First-principles data

monoclinic Rh3Pt4As8P6 (P2/m, monoclinic) was studied in r2SCAN, where its magnetization M equals 0.00 μB per atom.
triclinic YAlI6 (P-1, triclinic) was studied in r2SCAN+rVV10, where its magnetization M equals 0.00 μB per atom.
tetragonal Ta19Nb4Pb2 (P4/mmm, tetragonal) was studied in r2SCAN, where its magnetization M equals 0.00 μB per atom.
orthorhombic Ba4Cu5Ag (Amm2, orthorhombic) was studied in r2SCAN, where its magnetization M equals 0.00 μB per atom.
Within PBEsol, tetragonal La2Ru2Al2B (I4/mmm, tetragonal) is found to have a magnetization M of 0.00 μB per atom.
Within r2SCAN, orthorhombic Cs2Rh4SiAs3 (Amm2, orthorhombic) is found to have a magnetization M of 0.00 μB per atom.
tetragonal Sc2TiN3 (I4/mmm, tetragonal) was studied in r2SCAN, where its magnetization M equals 0.00 μB per atom.
Within PBE0, triclinic Cs4TlPb2BiF12 (P-1, triclinic) is found to have a magnetization M of 0.00 μB per atom.
Within r2SCAN, trigonal Sc10Mg5B12F3 (P31m, trigonal) (remark: the magnetic order is undecided) is found to have a magnetization M of 0.02 μB per atom.
Within r2SCAN+rVV10, cubic cadmium(II) telluride (CdTe) (Pm-3n, cubic) is found to have a magnetization M of 0.00 μB per atom.
Within r2SCAN+U, tetragonal copper(I) orthovanadate (Cu3VO4) (I-42m, tetragonal) is found to have a magnetization M of 0.00 μB per atom.
Within PBEsol, La2NS (R-3m) is found to have a magnetization M of 0.00 μB per atom.